First-principles data

ZnTl3AsSe4 (space group P1), +0.5% biaxial strain in the (001) plane
functional: CHGNet 0.3.0 (machine-learned potential)
remark: doubtful: it relaxed to a cell whose proportions differ from the given one's by over 8%
volume per atom: 30.1 Å^3/atom

GeSi$_{5}$ (space group C222, no. 21), +3% equibiaxial strain in (001)
functional: rSCAN
strain-induced change in total energy: 19.42 meV/atom
mean biaxial stress (tension positive): 4.862 GPa

In$_{4}$B$_{2}$P$_{3}$As$_{3}$ (space group P3m1, no. 156)
functional: GAM
B$_{0}$: 60 GPa

CuOsLa$_{2}$Si$_{4}$ (space group Amm2, no. 38)
functional: PBEsol
heat of formation: -0.65 eV per atom

W$_{3}$Si$_{2}$ (space group P4/mbm, no. 127), -2% equibiaxial strain in (001)
functional: HISS+SOC
remark: doubtful
strain-induced change in total energy: 13.60 meV/atom

Lu$_{2}$YLa$_{3}$O$_{9}$ (space group P3m1, no. 156)
functional: r2SCAN
electron band mass: 2.13 m_e

BaMnAs (space group P4/nmm)
functional: SevenNet-0 (machine-learned potential)
remark: doubtful: it relaxed to a cell whose proportions differ from the given one's by over 8%
heat of formation: -0.57 eV per atom

MgSn3C4N8 (space group R-3m)
functional: PBEsol
heat of formation: 0.00 eV per atom

ZnPd$_{2}$Pt$_{5}$ (space group I4/mmm, no. 139)
functional: HSE06
theoretical energy band gap: 0.00 eV

ScSeF (space group C2/m, no. 12)
functional: HSE06+D3(BJ)
electron band mass: 0.82 m_e

Ti4RuAlC2 (space group P-6m2)
functional: PET-OMat-S (machine-learned potential)
single-crystal elastic constant C44: 39.16 GPa
polycrystalline Poisson's ratio ν (Hill average): 0.314
longitudinal wave speed c$_{L}$ in a polycrystal: 6.872 km s⁻¹
speed of sound (shear waves, polycrystal): 3.579 km s⁻¹
Debye characteristic temperature from elastic data: 502.4 K

In$_{3}$BP$_{4}$ (space group Amm2, no. 38)
functional: HSEsol
theoretical energy band gap: 0.67 eV

NiPdMn$_{2}$Sb$_{2}$ (space group R3m, no. 160), +2% equibiaxial strain in (0001)
functional: PBEsol
cell parameter a: 4.294 angstrom
unit-cell edge length c: 20.43 angstrom
density: 7.919 g/cm3
average nearest-neighbor distance: 2.546 angstrom
smallest first-neighbour distance of palladium: 2.636 angstrom
first-shell Pd bond distance (max.): 2.653 angstrom

Pb$_{2}$Sn$_{2}$Zn$_{2}$Ba$_{3}$ (space group Cm, no. 8)
functional: HSE06
heat of formation: -0.57 eV per atom

vacancy-ordered double perovskite SnRb$_{2}$Cl$_{6}$
functional: WC
remark: doubtful
hole effective mass (harmonic mean over directions): 1.345 m_e

GaSc$_{6}$Si (space group P-6m2, no. 187)
functional: r2SCAN
heat of formation: -0.38 eV per atom

Bi$_{3}$CuO$_{6}$ (space group P2/m, no. 10)
functional: mBJ
remark: doubtful
electron band mass: 1.97 m_e

GaHfMg$_{2}$ (space group P4/mmm, no. 123)
functional: HSE06
electronic density of states near the Fermi level (within about 0.2 eV): 0.317 states/eV per atom
mean Fermi velocity ⟨v$_{F}$⟩: 6.743 10⁵ m/s
Voigt–Reuss–Hill shear modulus: 52.21 GPa
E$_{Hill}$: 127.8 GPa
single-crystal elastic constant C11: 123.5 GPa
single-crystal elastic constant C12: 75.24 GPa

Mg2Sc2Pt3 (space group R-3m), -1.5% biaxial strain in the (0001) plane
functional: r2SCAN
strain perpendicular to the (0001) plane: 1.573 %

Mo$_{3}$WS$_{2}$Te$_{6}$ (space group Imm2, no. 44), +0.5% equibiaxial strain in (010)
functional: rev-vdW-DF2
hole effective mass (harmonic mean over directions): 1.492 m_e
strain-induced change in total energy: 0.564 meV/atom
mean biaxial stress (tension positive): 0.843 GPa

Zn$_{2}$BeMgSe$_{4}$ (space group Aem2, no. 39)
functional: PBEsol
heat of formation: -0.81 eV per atom

Fe$_{9}$O$_{10}$ (space group P-1, no. 2)
functional: HSE06
remark: not the ground state
maximum spin magnetic moment on a single atom: 4.000 μ_B

Cd3SSe2 (space group P3m1)
functional: PET-OMAD-S (machine-learned potential)
heat of formation: -0.58 eV per atom

InZnY (space group P-6m2, no. 187)
functional: PBEsol
volume per atom: 21.8 Å^3/atom